Simulation summary

r²SCAN predicts that a Lu atom occupying a Hf lattice site paired with an interstitial Li atom in monoclinic hafnium dioxide in P2$_1$/c, monoclinic (defect charge of 0) (remark: such values missed their lab check) has an initial-state chemical shift of the O 1s binding energy with respect to the defect-free host, averaged over 2 atoms located 1.6 Å from the center of the defect of -0.15 eV, an O 1s binding energy shift relative to defect-free bulk in the initial-state approximation (single atom 2.4 Å from the defect centre) of -0.21 eV, an O 1s binding energy shift relative to defect-free bulk in the initial-state approximation (single atom 2.6 Å from the defect centre) of -0.20 eV, an O 1s binding energy shift relative to defect-free bulk in the initial-state approximation (single atom 2.7 Å from the defect centre) of -0.23 eV, an initial-state chemical shift of the O 1s binding energy with respect to the defect-free host, averaged over 2 atoms located 2.8 Å from the center of the defect of 0.10 eV and an O 1s binding energy shift relative to defect-free bulk in the initial-state approximation (single atom 3.2 Å from the defect centre) of 0.00 eV.
r²SCAN gives a Ga atom occupying a Zr lattice site paired with an Y atom occupying a Zr lattice site in monoclinic zirconium oxide in P2$_1$/c, monoclinic (defect charge of -2) (remark: such values missed their lab check) an O 1s BE(defective) − BE(pristine), initial state only, single atom, higher-valued of 2 kinds of site at 3.1 Å from the defect centre of -0.58 eV, an O 1s binding energy shift relative to defect-free bulk in the initial-state approximation (single atom 3.2 Å from the defect centre) of -0.53 eV, an O 1s binding energy shift relative to defect-free bulk in the initial-state approximation (single atom 3.3 Å from the defect centre) of -1.01 eV, an O 1s binding energy shift relative to defect-free bulk in the initial-state approximation (single atom 3.5 Å from the defect centre) of -0.38 eV, an O 1s binding energy shift relative to defect-free bulk in the initial-state approximation (single atom 3.9 Å from the defect centre) of -0.50 eV and an O 1s binding energy shift relative to defect-free bulk in the initial-state approximation (single atom 4.0 Å from the defect centre) of -0.35 eV.